{"compound": "HfSi2/Ge (001) interface", "method": "r²SCAN", "γ_int [J/m²]": 0.776}
{"compound": "ScSi/CdTe (001) interface", "method": "r²SCAN", "γ_int [J/m²]": 0.397}
{"compound": "ErSi/Ge (110) interface", "method": "r²SCAN", "γ_int [J/m²]": -0.535}
{"compound": "PdSi on SiGe(110)", "method": "r²SCAN", "γ_int [J/m²]": 1.00}
{"compound": "NiGe/Si (111) interface", "method": "r²SCAN", "γ_int [J/m²]": 0.428}
{"compound": "Re/Ge (001) interface", "method": "r²SCAN", "γ_int [J/m²]": 1.55}
{"compound": "Ru/InAlAs2 (110) interface", "method": "r²SCAN", "γ_int [J/m²]": 1.10}
{"compound": "Nb/AlSb (110) interface", "method": "r²SCAN", "γ_int [J/m²]": 0.654}